ion-pair production in the gas phase (e + MoCl5(NCO) → MoCl4(NCO)⁺ + Cl⁻ + e)
functional: PBE0-D3(BJ)//ωB97X-D3(BJ)
remark: not checked against measurements
0 K thermochemical threshold energy: 6.74 eV

gas-phase EI fragmentation Ga(O)H + e⁻ → [GaO]⁺ + H + 2e⁻
functional: B2GP-PLYP-D3(BJ)//ωB97X-D3(BJ)
remark: not checked against measurements
0 K thermochemical threshold energy: 13.00 eV

the gas-phase dissociative electron attachment e⁻ + PH(tBu) → P(tBu) + H⁻
functional: ωB97M-V//ωB97X-D3(BJ)
remark: not checked against measurements
0 K thermochemical threshold energy: 2.52 eV

ion-pair production in the gas phase (e + TaHF2 → TaHF⁺ + F⁻ + e)
functional: PBE0-D3(BJ)//ωB97X-D3(BJ)
remark: not checked against measurements; a ground state's spin is unsure
0 K thermochemical threshold energy: 11.17 eV

dissociative electron attachment to gas-phase TaH2Cl yielding H⁻ and TaHCl
functional: CCSD(T)//ωB97X-D3(BJ)
remark: not checked against measurements; a ground state's spin is unsure
0 K thermochemical threshold energy: 2.50 eV

the gas-phase ion-pair formation e⁻ + 1-C4H8 → CH2CHCH2CH2⁺ (rearranged) + H⁻ + e⁻, parent molecule: 1-butene
functional: r²SCAN-D4//ωB97X-D3(BJ)
remark: not checked against measurements
0 K thermochemical threshold energy: 10.09 eV

gas-phase dissociative ionization e⁻ + YCl2(OMe) → YCl(OMe)⁺ + Cl + 2 e⁻
functional: CCSD(T)//ωB97X-D3(BJ)
remark: not checked against measurements
0 K thermochemical threshold energy: 11.32 eV

gas-phase dissociative electron attachment e⁻ + Hf(SiMe3)Cl3 → HfCl3 + SiMe3⁻
functional: ωB97M-V//ωB97X-D3(BJ)
remark: not checked against measurements
0 K thermochemical threshold energy: 1.83 eV

CFI2 + H⁺ + 2e⁻ channel in the electron ionization of gas-phase CHFI2
functional: B2GP-PLYP-D3(BJ)//ωB97X-D3(BJ)
remark: this method's mean absolute error is over its lab check's limit
0 K thermochemical threshold energy: 17.50 eV

the gas-phase dissociative ionization e⁻ + GaMe2(OH) → GaMe2⁺ + OH + 2 e⁻
functional: CCSD(T)//ωB97X-D3(BJ)
remark: not checked against measurements
0 K thermochemical threshold energy: 10.72 eV

dissociative electron attachment to gas-phase CHI3 yielding I⁻ and CHI2
functional: B2GP-PLYP-D3(BJ)//ωB97X-D3(BJ)
remark: not checked against measurements
0 K thermochemical threshold energy: -0.98 eV

CHF2CF2OCHCF3 + H⁺ + 2e⁻ channel in the electron ionization of gas-phase CF3CH2OCF2CHF2, parent molecule: 1,1,2,2-tetrafluoroethyl 2,2,2-trifluoroethyl ether
functional: PBE0-D3(BJ)//ωB97X-D3(BJ)
0 K thermochemical threshold energy: 17.70 eV